Calculated properties

r²SCAN+rVV10 run on F2 on amorphous Al2O3 bearing 7.2 nm⁻² F, coverage 0.90 per nm², intact (remark: one small patch, and a learned potential made the glass; the surface is metastable, as it has a lower form; at best metastable, as a reacted form is lower in r2SCAN+rVV10) finished: shortest bond from adsorbate F to surface Al = 2.07 Å, largest change in F-F bond length on adsorption = 0.054 Å
rev-vdW-DF2 run on Rh(C2H4)F5 adsorbed on RhAl(110) exposing both Al and Rh atoms (remark: some starts fell apart, so it may be short-lived) finished: shortest bond from adsorbate F to surface Al = 1.78 Å, longest Rh-C bond length within the adsorbate = 2.14 Å, C-C bond length within the adsorbate = 1.39 Å, longest Rh-F bond length within the adsorbate = 2.24 Å